Computed values

According to r²SCAN+rVV10, dysprosium-doped HfO2, antipolar orthorhombic phase (Pbca), 6.25% of cation sites doped, 1.56% of oxygen sites vacant as compensation (cell and ions relaxed to zero stress, single Hf30Dy2O63 SQS cell) has a mean atomic charge of Dy from Bader analysis of 2.21 e, a mean atomic charge of Hf from Bader analysis of 2.73 e and a mean atomic charge of O from Bader analysis of -1.37 e.